Computed values

[GGA-PBEsol] CrKS2 [R3m, #160], Zn_Cr, 1 in 7: net μ_spin per cell = 17 μB, maximum atom-resolved spin moment = 2.707 μB
[r²SCAN] Cu3BaO4 [Cmmm, #65], Ag_Cu (site 2 of 2), 1 in 12: net μ_spin per cell = 3.994 μB, maximum atom-resolved spin moment = 0.575 μB
[GGA-PBEsol] YRhF6 [R-3], Pt substituting for Rh, 1 in 4: net μ_spin per cell = 1 μB, maximum atom-resolved spin moment = 0.585 μB
[Hartree-Fock] SnCa2O4 [Pbam, #55], Nb_Sn, 1 in 4 (remark: doubtful: a hybrid seldom loses a moment, so this one has probably kept a false state from its start): net μ_spin per cell = 0.000 μB, maximum atom-resolved spin moment = 0.000 μB
[PBEsol+D3] AgAlTe2 [I-42d], As substituting for Te, 1 in 16 (remark: doubtful: the moment doesn't fit the electron count, so bands are partly filled on this k-mesh): net μ_spin per cell = 0.852 μB, maximum atom-resolved spin moment = 0.262 μB
[DFT-LDA] SbSeI [Pnma], Te substituting for I, 12.5% Te (remark: doubtful: the moment doesn't fit the electron count, so bands are partly filled on this k-mesh): net μ_spin per cell = 0.872 μB, maximum atom-resolved spin moment = 0.464 μB
[r²SCAN] SnCaO3 [R-3, #148], Bi_Sn, 1 in 8: net μ_spin per cell = 1 μB, maximum atom-resolved spin moment = 0.166 μB
[DFT-LDA] CdAg4Ge2S7 [Cc, #9], Cl_S (site 6 of 7), 1 in 14 (remark: doubtful: the moment doesn't fit the electron count, so bands are partly filled on this k-mesh): net μ_spin per cell = 0.889 μB, maximum atom-resolved spin moment = 0.189 μB
[TASK] HfGeO4 [I41/amd, #141], Ga_Ge, 1 in 8: net μ_spin per cell = 0.995 μB, maximum atom-resolved spin moment = 0.128 μB
[rVV10] Mo3ZrS5Te3 [P3m1, #156], Te_S^{0} (site 2 of 5), 36-atom cell (remark: doubtful): net μ_spin per cell = 1.886 μB
[DSH] CuSiO3 [Pmma, #51], Sb_Cu, 1 in 8 (remark: not the ground state): net μ_spin per cell = 6 μB, maximum atom-resolved spin moment = 0.886 μB
[GGA-PBEsol] ordered Cd0.5Zn0.5S [Pmm2, #25], Vac_Cd^{0} (site 2 of 2), 24-atom cell (remark: doubtful): net μ_spin per cell = 0.446 μB, maximum atom-resolved spin moment = 0.067 μB
[HLE17] SnCdNa2O4 [P2/m, #10], Vac_Na^{0} (site 1 of 2), 32-atom cell: net μ_spin per cell = 1.006 μB, maximum atom-resolved spin moment = 0.117 μB
[HSE] Al2In5As7 [I-4m2, #119], Zn_In (site 1 of 3), 1 in 10 (remark: doubtful): net μ_spin per cell = 0.000 μB, maximum atom-resolved spin moment = 0.000 μB
[rVV10] Ge2Bi2S2Te3 [R3m, #160], Vac_Te^{0} (next to 6 Bi), 36-atom cell (remark: doubtful): net μ_spin per cell = 0.148 μB, maximum atom-resolved spin moment = 0.036 μB
[HSE] CaPS3, C substituting for P in a sheet, 1 in 6: net μ_spin per cell = 1 μB